Simulation summary

Cu4Pd2Co8NiPt (space group I4/mmm)
functional: EAM (force field)
remark: doubtful: it relaxed to a cell whose proportions differ from the given one's by over 8%
bulk modulus B: 163 GPa

Y2ScRh3 (space group P4/mmm)
functional: DFT (PBEsol)
bulk modulus B: 131 GPa

ZrGeO₄ (space group I4₁/amd, tetragonal)
functional: SevenNet-l3i5+D3(BJ) (machine-learned potential)
bulk modulus B: 200 GPa
experiment: ZrGeO4 (I41/a): bulk modulus 238 GPa

GaNiPdBa (space group R3m, rhombohedral)
functional: MACE-MPA-0 (machine-learned potential)
bulk modulus B: 50 GPa

Y₄LaSe₅ (space group R3̄m, rhombohedral)
functional: DFT (PBEsol)
bulk modulus B: 85 GPa

NbTa₂ (space group I4/mmm, tetragonal)
functional: DFT (PBEsol)
bulk modulus B: 199 GPa

KRb3Li4Te4 (space group I4mm)
functional: HSE06 hybrid DFT
bulk modulus B: 19 GPa

ScCl₂Br (space group C2/m, monoclinic)
functional: rev-vdW-DF2
bulk modulus B: 17 GPa

Ni3Cu2Al (space group P-3m1)
functional: PET-OMat-S (machine-learned potential)
bulk modulus B: 168 GPa

Mn₄V₅Ti (space group P4/mmm, tetragonal)
functional: PET-OMat-S (machine-learned potential)
bulk modulus B: 198 GPa

Co₆Mn₅Si (space group Immm, orthorhombic)
functional: DFT (PBEsol)
bulk modulus B: 230 GPa

Ni₄CoFe₅ (space group P4/m, tetragonal)
functional: SevenNet-l3i5 (machine-learned potential)
remark: doubtful: it relaxed to a cell whose proportions differ from the given one's by over 8%
bulk modulus B: 217 GPa